Relaxed structures from a DFT study of the reaction N-H* + AlMe2Cl → N-AlMe2* + HCl (first ligand exchange) on β-Si3N4(0001) with 6.0 NH2 and 6.0 NH per nm²

They can include metastable forms, forms that only their symmetry keeps from distorting, and reference structures, such as a clean host or a free molecule. Many lattices were held, and may come from another functional. Learned potentials proposed many of the starting structures, and made any amorphous part.

A slab (1 Al, 2 C, 50 H, 69 N and 45 Si atoms), relaxed in r2SCAN+rVV10 with the first 60 atoms held:
167
Lattice="13.1581 0 0 -6.5791 11.3953 0 0 0 25" pbc="T T F"
H 10.907 0.976 6
H 6.859 1.361 6
H 1.971 1.461 6
H 4.328 4.775 6
H 0.28 5.159 6
H 8.55 5.26 6
H -2.251 8.573 6
H 6.859 8.958 6
H 1.971 9.058 6
H 4.546 1.866 6.36
H -0.657 2.727 6.36
H 9.269 3.005 6.359
H -2.033 5.664 6.36
H 5.922 6.525 6.36
H 2.689 6.803 6.359
H 4.546 9.463 6.36
H -0.657 10.323 6.36
H -3.89 10.602 6.359
N 8.772 0 7.197
Si 10.487 0.212 7.197
Si 7.731 1.379 7.197
Si 1.52 2.207 7.197
N -0.203 2.392 7.197
N 4.609 2.426 7.197
N 8.752 2.779 7.197
N 2.193 3.798 7.197
Si 3.908 4.011 7.197
Si 1.152 5.177 7.197
Si 8.099 6.006 7.197
N -1.97 6.225 7.197
N 6.376 6.191 7.197
N 2.173 6.577 7.197
N -4.386 7.597 7.197
Si -2.672 7.809 7.197
Si 7.731 8.975 7.197
Si 1.52 9.804 7.197
N -0.203 9.989 7.197
N 4.609 10.023 7.197
N -4.406 10.375 7.197
N 4.386 0 8.649
N 10.985 1.02 8.649
N 1.97 1.372 8.649
N 6.783 1.406 8.649
Si 5.059 1.591 8.649
Si -1.152 2.42 8.649
Si 9.251 3.586 8.649
N -2.193 3.799 8.649
N 4.406 4.818 8.649
N 0.203 5.205 8.649
N 8.549 5.171 8.649
Si -1.52 5.389 8.649
Si 5.427 6.218 8.649
Si 2.672 7.384 8.649
N 4.386 7.597 8.649
N -2.173 8.617 8.649
N 1.97 8.969 8.649
N 6.782 9.003 8.649
Si 5.059 9.188 8.649
Si -1.152 10.017 8.649
Si -3.908 11.183 8.649
Si 10.491 0.201 10.094
Si 7.736 1.384 10.096
Si 1.504 2.206 10.097
N -0.22 2.385 10.098
N 4.617 2.419 10.098
N 8.758 2.787 10.09
N 2.193 3.793 10.114
Si 3.91 4.007 10.101
Si 1.16 5.182 10.095
Si 8.094 6.005 10.095
N -1.958 6.211 10.094
N 6.369 6.194 10.095
N 2.186 6.583 10.098
N -4.38 7.595 10.117
Si -2.662 7.795 10.097
Si 7.738 8.977 10.091
Si 1.51 9.802 10.104
N -0.219 9.991 10.098
N 4.628 10.017 10.117
N -4.402 10.384 10.099
N 2.191 11.393 10.114
N 10.948 1.037 11.538
N 1.941 1.367 11.547
N 6.787 1.416 11.548
Si 9.258 3.593 11.541
N 4.383 4.836 11.55
N 0.211 5.178 11.537
N 8.582 5.177 11.531
Si -1.497 5.376 11.549
N 6.799 8.964 11.545
Si 5.068 1.601 11.565
Si -1.161 2.4 11.562
Si 5.418 6.231 11.552
Si 2.684 7.393 11.56
N 4.394 7.62 11.627
N -2.166 8.601 11.55
N 1.968 8.976 11.562
Si 5.077 9.217 11.623
Si -1.173 10.014 11.553
Si -3.927 11.192 11.566
N 4.372 0.008 11.664
N -2.186 3.792 11.66
N 8.732 2.729 12.925
N -1.975 6.247 12.941
N 6.431 6.171 12.933
N 2.175 6.524 12.941
N -0.186 10.011 12.948
Si 10.464 0.179 12.964
Si 7.725 1.348 12.998
Si 1.539 2.207 13.004
N -0.173 2.377 12.971
N 4.582 2.485 12.955
Si 3.873 4.044 13.002
Si 1.144 5.174 13
Si 8.122 5.974 12.996
Si -2.66 7.807 13.005
Si 7.757 8.905 12.96
Si 1.507 9.799 13.013
N 4.704 10.102 13.033
N -4.437 10.308 12.96
N 2.173 3.802 13.109
N -4.359 7.555 13.129
N 2.185 11.378 13.104
H 4.097 1.851 13.601
H -0.469 3.116 13.615
H -2.383 5.614 13.629
H -3.672 10.257 13.636
H -0.496 10.735 13.599
H 9.426 2.803 13.662
H 5.902 5.73 13.703
H 2.087 7.193 13.722
H 6.222 7.883 14.247
N 6.748 1.251 14.415
N 2.226 1.414 14.373
N 4.446 4.861 14.433
N 0.167 5.096 14.425
N 8.646 5.155 14.428
N -2.276 8.722 14.419
N 6.705 8.778 14.394
N 1.853 8.896 14.438
N 10.917 0.829 14.522
H -1.315 9.012 14.535
H 1.876 0.488 14.573
H 11.723 1.438 14.586
H 6.043 1.957 14.571
H 8.235 4.247 14.602
H -0.488 5.85 14.581
H 3.841 5.607 14.759
H 2.722 9.095 14.919
Al 5.364 10.183 14.859
H 1.098 8.818 15.105
H 10.183 1.119 15.154
H 2.179 1.973 15.217
H 4.665 4.244 15.205
H 7.298 8.642 15.211
H 7.194 0.939 15.266
H 0.686 4.878 15.266
H 8.593 5.73 15.26
H -2.672 8.375 15.283
H 0.223 0.893 15.804
H 4.032 8.095 15.912
C 6.599 11.244 16.056
C 4.363 9.096 16.224
H -5.587 10.787 16.296
H 3.521 9.566 16.749
H 5.122 8.927 17.002
H 6.05 11.276 17.01

A slab (1 Al, 2 C, 50 H, 69 N and 45 Si atoms), relaxed in r2SCAN+rVV10 with the first 60 atoms held:
167
Lattice="13.1581 0 0 -6.5791 11.3953 0 0 0 25" pbc="T T F"
H 10.907 0.976 6
H 6.859 1.361 6
H 1.971 1.461 6
H 4.328 4.775 6
H 0.28 5.159 6
H 8.55 5.26 6
H -2.251 8.573 6
H 6.859 8.958 6
H 1.971 9.058 6
H 4.546 1.866 6.36
H -0.657 2.727 6.36
H 9.269 3.005 6.359
H -2.033 5.664 6.36
H 5.922 6.525 6.36
H 2.689 6.803 6.359
H 4.546 9.463 6.36
H -0.657 10.323 6.36
H -3.89 10.602 6.359
N 8.772 0 7.197
Si 10.487 0.212 7.197
Si 7.731 1.379 7.197
Si 1.52 2.207 7.197
N -0.203 2.392 7.197
N 4.609 2.426 7.197
N 8.752 2.779 7.197
N 2.193 3.798 7.197
Si 3.908 4.011 7.197
Si 1.152 5.177 7.197
Si 8.099 6.006 7.197
N -1.97 6.225 7.197
N 6.376 6.191 7.197
N 2.173 6.577 7.197
N -4.386 7.597 7.197
Si -2.672 7.809 7.197
Si 7.731 8.975 7.197
Si 1.52 9.804 7.197
N -0.203 9.989 7.197
N 4.609 10.023 7.197
N -4.406 10.375 7.197
N 4.386 0 8.649
N 10.985 1.02 8.649
N 1.97 1.372 8.649
N 6.783 1.406 8.649
Si 5.059 1.591 8.649
Si -1.152 2.42 8.649
Si 9.251 3.586 8.649
N -2.193 3.799 8.649
N 4.406 4.818 8.649
N 0.203 5.205 8.649
N 8.549 5.171 8.649
Si -1.52 5.389 8.649
Si 5.427 6.218 8.649
Si 2.672 7.384 8.649
N 4.386 7.597 8.649
N -2.173 8.617 8.649
N 1.97 8.969 8.649
N 6.782 9.003 8.649
Si 5.059 9.188 8.649
Si -1.152 10.017 8.649
Si -3.908 11.183 8.649
N 8.772 -0.001 10.108
Si 10.493 0.2 10.095
Si 7.739 1.385 10.098
Si 1.504 2.207 10.099
N -0.219 2.39 10.098
N 4.618 2.415 10.096
N 8.759 2.789 10.09
N 2.195 3.795 10.123
Si 3.914 4.002 10.103
Si 1.166 5.187 10.097
Si 8.092 6.003 10.097
N -1.954 6.211 10.096
N 6.365 6.192 10.099
N 2.186 6.59 10.098
N -4.382 7.592 10.113
Si -2.665 7.791 10.095
Si 7.737 8.975 10.09
Si 1.509 9.807 10.102
N -0.22 9.991 10.09
N 4.629 10.013 10.12
N -4.408 10.386 10.097
N 10.948 1.038 11.539
N 6.794 1.408 11.549
Si 9.261 3.593 11.542
N 8.58 5.178 11.536
N -2.176 8.598 11.544
N 6.802 8.956 11.545
Si -1.18 10.009 11.536
N 4.366 0.002 11.649
N 1.942 1.371 11.552
Si 5.078 1.585 11.555
Si -1.161 2.399 11.563
N 4.396 4.816 11.558
N 0.227 5.209 11.551
Si -1.49 5.381 11.553
Si 5.412 6.223 11.553
Si 2.674 7.416 11.554
N 1.957 8.983 11.556
Si 5.081 9.217 11.629
Si -3.931 11.193 11.563
N -2.179 3.797 11.661
N 4.387 7.614 11.654
N 4.589 2.456 12.946
N 8.731 2.723 12.916
N -1.965 6.25 12.946
N 6.435 6.169 12.927
N 2.167 6.532 12.932
N -0.19 9.999 12.91
Si 10.464 0.175 12.966
Si 7.729 1.338 13.013
Si 1.543 2.205 13.015
N -0.166 2.385 12.97
Si 3.893 4.013 13.009
Si 1.149 5.166 13.014
Si 8.128 5.972 13.005
Si -2.65 7.81 13.008
Si 7.761 8.901 12.96
Si 1.498 9.793 13.031
N 4.725 10.11 13.031
N -4.434 10.305 12.956
N 2.188 3.802 13.15
N -4.35 7.554 13.139
N 2.19 11.366 13.104
H 4.1 1.828 13.593
H -0.474 3.113 13.618
H -2.372 5.617 13.634
H -3.671 10.267 13.634
H -0.573 10.589 13.642
H 9.391 2.825 13.679
H 5.878 5.909 13.744
H 2.78 6.71 13.718
H 6.217 7.912 14.284
N 2.225 1.398 14.378
N 0.171 5.078 14.435
N 8.641 5.151 14.437
N -2.251 8.713 14.429
N 6.72 8.796 14.399
N 10.909 0.818 14.532
N 6.856 1.33 14.486
N 4.435 4.816 14.465
N 1.744 9.042 14.539
H 1.857 0.481 14.587
H 11.705 1.437 14.609
H 5.978 1.811 14.595
H 8.242 4.241 14.629
H -0.484 5.824 14.62
H 1.385 8.103 14.646
H -1.273 8.893 14.613
H 5.185 4.333 14.947
Al 5.363 10.197 14.862
H 2.649 9.124 14.981
H 3.716 5.043 15.14
H 7.008 0.59 15.155
H 10.16 1.097 15.153
H 2.208 1.959 15.222
H 7.312 8.671 15.219
H 0.643 4.769 15.275
H 8.647 5.726 15.27
H -2.719 8.392 15.268
H 0.211 0.905 15.835
H 4.063 8.069 15.834
C 6.598 11.25 16.069
C 4.385 9.057 16.195
H -5.582 10.8 16.302
H 3.541 9.491 16.746
H 5.15 8.855 16.959
H 6.052 11.261 17.025

A slab (1 Al, 2 C, 50 H, 69 N and 45 Si atoms), relaxed in r2SCAN+rVV10 with the first 60 atoms held:
167
Lattice="13.1581 0 0 -6.5791 11.3953 0 0 0 25" pbc="T T F"
H 10.907 0.976 6
H 6.859 1.361 6
H 1.971 1.461 6
H 4.328 4.775 6
H 0.28 5.159 6
H 8.55 5.26 6
H -2.251 8.573 6
H 6.859 8.958 6
H 1.971 9.058 6
H 4.546 1.866 6.36
H -0.657 2.727 6.36
H 9.269 3.005 6.359
H -2.033 5.664 6.36
H 5.922 6.525 6.36
H 2.689 6.803 6.359
H 4.546 9.463 6.36
H -0.657 10.323 6.36
H -3.89 10.602 6.359
N 8.772 0 7.197
Si 10.487 0.212 7.197
Si 7.731 1.379 7.197
Si 1.52 2.207 7.197
N -0.203 2.392 7.197
N 4.609 2.426 7.197
N 8.752 2.779 7.197
N 2.193 3.798 7.197
Si 3.908 4.011 7.197
Si 1.152 5.177 7.197
Si 8.099 6.006 7.197
N -1.97 6.225 7.197
N 6.376 6.191 7.197
N 2.173 6.577 7.197
N -4.386 7.597 7.197
Si -2.672 7.809 7.197
Si 7.731 8.975 7.197
Si 1.52 9.804 7.197
N -0.203 9.989 7.197
N 4.609 10.023 7.197
N -4.406 10.375 7.197
N 4.386 0 8.649
N 10.985 1.02 8.649
N 1.97 1.372 8.649
N 6.783 1.406 8.649
Si 5.059 1.591 8.649
Si -1.152 2.42 8.649
Si 9.251 3.586 8.649
N -2.193 3.799 8.649
N 4.406 4.818 8.649
N 0.203 5.205 8.649
N 8.549 5.171 8.649
Si -1.52 5.389 8.649
Si 5.427 6.218 8.649
Si 2.672 7.384 8.649
N 4.386 7.597 8.649
N -2.173 8.617 8.649
N 1.97 8.969 8.649
N 6.782 9.003 8.649
Si 5.059 9.188 8.649
Si -1.152 10.017 8.649
Si -3.908 11.183 8.649
Si 10.496 0.197 10.1
Si 7.738 1.386 10.096
Si 1.509 2.207 10.1
N -0.219 2.383 10.097
N 4.617 2.419 10.089
N 8.766 2.781 10.087
N 2.196 3.797 10.125
Si 3.916 4.003 10.101
Si 1.164 5.186 10.099
Si 8.086 6.008 10.098
N -1.964 6.205 10.095
N 6.359 6.201 10.094
N 2.188 6.591 10.096
N 8.768 7.599 10.122
Si -2.667 7.792 10.098
Si 7.737 8.99 10.105
Si 1.505 9.807 10.095
N -0.217 9.994 10.089
N 4.624 10.005 10.131
N -4.402 10.389 10.092
N 2.198 11.394 10.124
N 1.955 1.373 11.547
N 6.785 1.406 11.538
Si 5.069 1.59 11.548
Si 9.248 3.591 11.546
N 4.41 4.818 11.548
N 0.22 5.202 11.547
N 8.546 5.164 11.535
N -2.156 8.593 11.541
N 1.956 8.979 11.548
Si -1.179 10.011 11.538
N 4.376 0.005 11.632
N 11.001 0.986 11.562
Si -1.147 2.4 11.568
Si -1.497 5.371 11.552
Si 5.426 6.215 11.564
Si 2.67 7.402 11.558
N 6.809 9.033 11.577
Si 5.105 9.193 11.607
Si -3.918 11.192 11.557
N 10.97 3.782 11.653
N 4.391 7.618 11.688
N 4.585 2.467 12.929
N 8.721 2.724 12.917
N -1.968 6.24 12.94
N 6.447 6.205 12.93
N 2.171 6.519 12.931
N -0.193 10.016 12.924
N -4.397 10.308 12.938
Si 10.425 0.277 13.021
Si 7.698 1.361 13.004
Si 1.565 2.204 13.015
N -0.142 2.392 12.956
Si 3.908 4.035 13.013
Si 1.147 5.153 13.012
Si 8.143 5.989 13.001
Si -2.642 7.808 13.008
Si 7.764 8.916 13.038
Si 1.484 9.8 12.997
N -4.333 7.562 13.119
N 4.603 10.057 13.122
N 2.166 11.379 13.144
N 2.204 3.799 13.163
H 3.869 9.428 13.514
H 4.148 1.839 13.608
H 9.459 2.696 13.622
H -0.465 3.095 13.625
H -2.396 5.615 13.624
H 2.937 6.455 13.605
H 6.144 6.915 13.604
H -3.637 10.28 13.619
H -0.536 10.68 13.619
N 10.775 1.246 14.391
N 6.719 1.268 14.419
N 2.22 1.386 14.384
N 4.332 4.952 14.411
N 0.158 5.06 14.424
N 8.707 5.165 14.412
N -2.234 8.709 14.422
N 6.797 8.767 14.417
N 2.057 8.961 14.363
H 1.903 0.44 14.548
H 1.835 7.986 14.491
H 11.735 1.489 14.581
H 6.054 2.01 14.589
H 8.356 4.234 14.587
H 5.305 5.187 14.551
H -0.506 5.805 14.585
H -1.26 8.901 14.609
Al 5.543 9.919 15.042
H 7.306 8.267 15.138
H 10.304 0.974 15.244
H 2.173 1.919 15.244
H 2.219 9.449 15.229
H 7.198 0.987 15.263
H 3.885 4.669 15.274
H 0.655 4.816 15.271
H 8.699 5.724 15.255
H -2.725 8.429 15.261
H 0.132 0.91 15.598
H 3.956 8.025 15.991
C 12.884 0.028 16.094
C 4.355 8.989 16.324
H -6.023 10.992 16.676
H 12.15 0.377 16.831
H 3.531 9.566 16.763
H 5.03 8.782 17.17

A slab (1 Al, 2 C, 50 H, 69 N and 45 Si atoms), relaxed in r2SCAN+rVV10 with the first 60 atoms held:
167
Lattice="13.1581 0 0 -6.5791 11.3953 0 0 0 25" pbc="T T F"
H 10.907 0.976 6
H 6.859 1.361 6
H 1.971 1.461 6
H 4.328 4.775 6
H 0.28 5.159 6
H 8.55 5.26 6
H -2.251 8.573 6
H 6.859 8.958 6
H 1.971 9.058 6
H 4.546 1.866 6.36
H -0.657 2.727 6.36
H 9.268 3.005 6.359
H -2.033 5.664 6.36
H 5.922 6.525 6.36
H 2.69 6.803 6.359
H 4.546 9.463 6.36
H -0.657 10.323 6.36
H -3.89 10.602 6.359
N 8.772 0 7.197
Si 10.487 0.212 7.197
Si 7.731 1.378 7.197
Si 1.52 2.207 7.197
N -0.203 2.392 7.197
N 4.609 2.426 7.197
N 8.752 2.779 7.197
N 2.193 3.798 7.197
Si 3.908 4.011 7.197
Si 1.152 5.177 7.197
Si 8.099 6.006 7.197
N -1.97 6.225 7.197
N 6.376 6.19 7.197
N 2.173 6.577 7.197
N -4.386 7.597 7.197
Si -2.672 7.809 7.197
Si 7.731 8.975 7.197
Si 1.52 9.804 7.197
N -0.203 9.989 7.197
N 4.609 10.023 7.197
N -4.406 10.375 7.197
N 4.386 0 8.649
N 10.985 1.02 8.649
N 1.97 1.372 8.649
N 6.782 1.406 8.649
Si 5.059 1.591 8.649
Si -1.152 2.42 8.649
Si 9.251 3.586 8.649
N -2.193 3.798 8.649
N 4.406 4.818 8.649
N 0.203 5.205 8.649
N 8.549 5.171 8.649
Si -1.52 5.39 8.649
Si 5.427 6.218 8.649
Si 2.672 7.384 8.649
N 4.386 7.597 8.649
N -2.173 8.617 8.649
N 1.97 8.969 8.649
N 6.782 9.003 8.649
Si 5.059 9.188 8.649
Si -1.152 10.017 8.649
Si -3.908 11.183 8.649
N 8.773 0.001 10.118
Si 10.496 0.199 10.095
Si 7.743 1.392 10.096
Si 1.506 2.207 10.101
N -0.215 2.401 10.088
N 4.61 2.405 10.088
N 8.755 2.8 10.094
N 2.193 3.799 10.133
Si 3.914 3.995 10.101
Si 1.158 5.189 10.103
Si 8.085 6.011 10.102
N -1.961 6.214 10.095
N 6.359 6.194 10.099
N 2.183 6.59 10.096
N -4.388 7.602 10.137
Si -2.665 7.799 10.104
Si 7.729 8.988 10.104
Si 1.512 9.808 10.096
N -0.215 9.975 10.098
N 4.614 10.007 10.106
N -4.403 10.387 10.096
N 10.987 1.019 11.526
N 6.791 1.409 11.54
Si 5.075 1.556 11.532
Si -1.165 2.416 11.545
N 1.974 8.979 11.549
N 1.957 1.37 11.553
Si 9.241 3.613 11.556
N -2.195 3.806 11.643
N 4.415 4.792 11.558
N 0.219 5.235 11.561
N 8.53 5.19 11.56
Si -1.504 5.39 11.559
Si 5.409 6.209 11.556
Si 2.676 7.401 11.553
N -2.166 8.588 11.567
N 6.782 9.014 11.561
Si 5.051 9.219 11.609
Si -1.144 9.983 11.569
Si -3.909 11.193 11.555
N -2.186 11.364 11.644
N 4.388 7.602 11.66
N -0.145 2.441 12.915
N 4.548 2.402 12.9
N 8.728 2.762 12.939
N -2.027 6.247 12.946
N 6.415 6.217 12.94
N 2.186 6.537 12.95
N -4.41 10.324 12.948
Si 10.502 0.236 12.997
Si 7.72 1.386 13.001
Si 1.544 2.217 13.01
Si 3.914 3.974 13.006
Si 1.156 5.168 13.021
Si 8.107 6.004 13.03
Si -2.69 7.817 13.027
Si 7.722 8.961 12.995
Si 1.589 9.846 12.991
N -0.122 9.991 12.956
N 4.57 10.055 13.009
N 8.784 0.039 13.139
N 2.204 3.805 13.173
N 8.755 7.599 13.197
H 4.149 1.78 13.602
H 9.521 2.641 13.581
H -0.48 3.127 13.593
H -2.442 5.606 13.624
H 2.97 6.467 13.598
H -3.634 10.244 13.609
H -0.451 10.701 13.617
H 5.942 6.636 13.735
N 10.859 1.297 14.317
N 6.719 1.281 14.41
N 2.108 1.393 14.419
N 4.429 4.729 14.442
N 0.153 5.094 14.424
N 8.656 5.186 14.441
N -2.256 8.735 14.425
N 2.231 9.072 14.446
H 1.848 0.426 14.546
H 11.839 1.499 14.462
H 6.037 2.017 14.543
H 1.964 8.093 14.529
H -1.278 8.96 14.546
N 6.712 9.075 14.468
H 8.411 4.213 14.563
H 5.408 4.865 14.639
H -0.519 5.837 14.557
Al 4.523 9.203 14.705
H 6.818 10.023 14.831
H 10.452 0.978 15.186
H 7.079 8.46 15.191
H 7.235 1.109 15.264
H 2.051 1.918 15.281
H 3.895 4.569 15.282
H 0.64 4.877 15.283
H 8.636 5.706 15.307
H -2.677 8.422 15.29
H 1.891 9.563 15.27
H 3.638 6.721 15.366
C 4.355 7.471 15.688
H 5.282 6.926 15.914
H 5.406 11.273 16.191
C 4.7 10.439 16.284
H 3.99 7.843 16.656
H 3.76 10.879 16.651
H 5.065 9.824 17.118

A slab (1 Al, 2 C, 50 H, 69 N and 45 Si atoms), relaxed in r2SCAN+rVV10 with the first 60 atoms held:
167
Lattice="13.1581 0 0 -6.5791 11.3953 0 0 0 25" pbc="T T F"
H 10.907 0.976 6
H 6.859 1.361 6
H 1.971 1.461 6
H 4.328 4.775 6
H 0.28 5.159 6
H 8.55 5.26 6
H -2.251 8.573 6
H 6.859 8.958 6
H 1.971 9.058 6
H 4.546 1.866 6.36
H -0.657 2.727 6.36
H 9.268 3.005 6.359
H -2.033 5.664 6.36
H 5.922 6.525 6.36
H 2.69 6.803 6.359
H 4.546 9.463 6.36
H -0.657 10.323 6.36
H -3.89 10.602 6.359
N 8.772 0 7.197
Si 10.487 0.212 7.197
Si 7.731 1.378 7.197
Si 1.52 2.207 7.197
N -0.203 2.392 7.197
N 4.609 2.426 7.197
N 8.752 2.779 7.197
N 2.193 3.798 7.197
Si 3.908 4.011 7.197
Si 1.152 5.177 7.197
Si 8.099 6.006 7.197
N -1.97 6.225 7.197
N 6.376 6.19 7.197
N 2.173 6.577 7.197
N -4.386 7.597 7.197
Si -2.672 7.809 7.197
Si 7.731 8.975 7.197
Si 1.52 9.804 7.197
N -0.203 9.989 7.197
N 4.609 10.023 7.197
N -4.406 10.375 7.197
N 4.386 0 8.649
N 10.985 1.02 8.649
N 1.97 1.372 8.649
N 6.782 1.406 8.649
Si 5.059 1.591 8.649
Si -1.152 2.42 8.649
Si 9.251 3.586 8.649
N -2.193 3.798 8.649
N 4.406 4.818 8.649
N 0.203 5.205 8.649
N 8.549 5.171 8.649
Si -1.52 5.39 8.649
Si 5.427 6.218 8.649
Si 2.672 7.384 8.649
N 4.386 7.597 8.649
N -2.173 8.617 8.649
N 1.97 8.969 8.649
N 6.782 9.003 8.649
Si 5.059 9.188 8.649
Si -1.152 10.017 8.649
Si -3.908 11.183 8.649
Si 10.486 0.2 10.091
Si 7.735 1.386 10.096
Si 1.503 2.205 10.105
N -0.223 2.388 10.102
N 4.603 2.41 10.089
N 8.765 2.787 10.098
N 2.187 3.796 10.129
Si 3.906 3.996 10.099
Si 1.159 5.19 10.103
Si 8.086 6.01 10.099
N -1.961 6.212 10.095
N 6.359 6.184 10.096
N 2.178 6.593 10.099
N -4.383 7.597 10.124
Si -2.663 7.799 10.102
Si 7.744 8.987 10.096
Si 1.505 9.8 10.112
N -0.221 9.986 10.1
N 4.621 10.014 10.088
N -4.398 10.391 10.095
N 2.192 11.393 10.113
N 6.779 1.427 11.532
Si 9.251 3.61 11.548
N 6.801 9.002 11.546
Si 5.086 9.165 11.529
N 10.981 1.01 11.554
N 1.939 1.372 11.563
Si 5.063 1.587 11.55
Si -1.164 2.409 11.566
N -2.189 3.802 11.649
N 4.395 4.798 11.554
N 0.216 5.214 11.558
N 8.544 5.185 11.552
Si -1.501 5.388 11.554
Si 5.408 6.195 11.553
Si 2.656 7.407 11.567
N 4.383 7.589 11.643
N -2.171 8.596 11.559
N 1.952 8.98 11.573
Si -1.158 9.997 11.569
Si -3.914 11.196 11.561
N -2.193 11.39 11.654
Si 10.426 0.175 12.949
N 4.542 2.453 12.928
N 8.727 2.745 12.924
N 6.416 6.197 12.934
N -2.01 6.251 12.937
N 4.577 10.038 12.898
N -4.41 10.315 12.938
Si 7.692 1.387 12.998
Si 1.516 2.199 13.031
N -0.195 2.373 12.978
Si 3.874 4.022 13.016
Si 1.134 5.173 13.028
Si 8.11 6.008 13.012
N 2.154 6.545 12.957
Si -2.678 7.822 13.023
Si 7.724 8.95 13.014
N -0.164 9.972 12.965
N 8.733 0.033 13.063
Si 1.538 9.806 13.067
N 2.167 3.795 13.179
N -4.382 7.588 13.175
H 4.129 1.817 13.611
H -2.354 5.611 13.649
H 6.083 6.884 13.614
H 4.139 9.395 13.56
H -3.652 10.268 13.621
H -0.518 3.064 13.657
H 2.9 6.506 13.653
H -0.513 10.64 13.653
H 9.142 3.108 13.772
N 6.712 1.315 14.398
N 2.101 1.373 14.43
N 4.308 4.926 14.422
N 0.13 5.089 14.436
N -2.256 8.712 14.438
N 6.721 8.85 14.406
N 8.613 5.168 14.456
N 2.215 9.294 14.545
H 1.808 0.416 14.567
H 6.009 2.022 14.552
H 5.283 5.15 14.563
H -0.469 5.887 14.605
H -1.279 8.91 14.61
H 6.001 9.536 14.57
N 10.789 0.572 14.655
H 8.009 4.41 14.752
H 2.134 8.321 14.817
H 11.787 0.585 14.858
H 10.408 1.456 14.984
H 8.742 5.802 15.236
H 7.131 0.975 15.251
H 2.058 1.903 15.29
H 3.867 4.624 15.281
H 0.648 4.856 15.275
H -2.737 8.434 15.283
H 7.168 8.576 15.27
Al 3.083 10.475 15.72
H 4.788 8.547 16.259
H 8.549 1.33 16.634
C 4.452 9.472 16.741
C 8.596 0.266 16.903
H 5.35 10.056 16.984
H 0.982 11.323 17.047
H 4.02 9.181 17.708
H 9.057 0.238 17.899
